Computed values

RuTi on top of HfO2 by r²SCAN with HSE06 band edges (remark: a learned potential made the glass; doubtful) => p-type Schottky barrier 4.019 eV
crystalline VZrN2 on top of HfO2, interfacial oxygen 2 nm⁻² by r²SCAN with HSE06 band edges (remark: a learned potential made the glass; doubtful) => p-type Schottky barrier 3.832 eV